thortveitite (Sc2Si2O7) (#12), Ir dopant on a Sc site, 1 in every 6 substituted by HSE06 → calculated largest energy gap near the Fermi level 4.265 eV, calculated energy gap between occupied and unoccupied states 4.265 eV
La4CoBiSb (Amm2) by PBEsol → average distance from Sb to its 16 nearest neighbors 3.808 Å
hexagonal strontium platinum silicide SrPt2Si (#180), (11-20) face, 10.3 Å thin film by HSE12s → D(E) averaged from about 0.2 eV below to about 0.2 eV above EF 0.267 states/eV per atom
CoNiCu4 (R-3m) by PBEsol → D(E) averaged from about 0.2 eV below to about 0.2 eV above EF 1.178 states/eV per atom, spin polarisation of the electronic states near the Fermi level -56.18 %, largest local magnetic moment (spin contribution) 1.425 Bohr magnetons